Ruddlesden-Popper Sr₄Ti₃O₁₀ with 1 Sr replaced by Ba per 2 formula units, stress-free, space group Amm2; PBEsol (remark: not checked against measurements); min. optical phonon freq. at Γ (34 atoms/cell, no NAC) 27 1/cm; highest long-wavelength optical phonon frequency (34-atom cell, no longitudinal-transverse splitting) 807 1/cm
perovskite SrZrO3 with 1 La for Sr and 1 Li for Sr in 8 formula units, lowest arrangement found, stress-free, space group Pm; PBEsol (remark: not checked against measurements); min. optical phonon freq. at Γ (40 atoms/cell, no NAC) 68 1/cm; highest long-wavelength optical phonon frequency (40-atom cell, no longitudinal-transverse splitting) 774 1/cm